Computed values

When the band of the bend of OH bonded to Si (mixed with the Si-O stretch of OH bonded to Si; 2 modes per cell) at the reacting site before the step O-HfCl3* + NH3 → O-HfCl2(NH2)* + HCl (earlier: HfCl4 binds at O-H and loses Cl as HCl) on α-cristobalite SiO2(101) with 4.9 single silanols per nm² (1.6 nm² cell) is calculated with rev-vdW-DF2 (remark: not checked against measurements), the integrated IR absorption intensity per cell, polarised along the surface normal is 91 km/mol.
We ran DFT-PBEsol on the band of the Si-H stretch of SiH bonded to Cl and two Si (one mode per cell) at the reacting site before the step Cl* + H* → HCl(g) (with one atom from each of two neighbouring top atoms that aren't dimerised (SiH-Cl and GeH-H); each site atom also has an outer H) on H/Si(001)-(2×1) (fully covered apart from the reacting sites) (supercell cross-section 2.4 nm²) (remark: not checked against measurements; rough, from few k-points) and found that its sum of the two in-plane components of the infrared intensity per cell is 280 km/mol.